DFT results

With r²SCAN, we obtain for Hf3 P4 (#220) a bulk modulus of 140 GPa.
With r2SCAN+U, we obtain for CuMoO4 (C2/c) a bulk modulus of 38 GPa. Experimentally, CuMoO4 (γ, P-1) has a bulk modulus of 68 GPa (powder, third-order Birch-Murnaghan fit, B0' = 3.1, high-pressure XRD).
With r2SCAN+rVV10, we obtain for NaBa2BiO (P4/mmm) a bulk modulus of 42 GPa.
With r²SCAN, we obtain for CuCoCr3Te6 (P312) a bulk modulus of 62 GPa.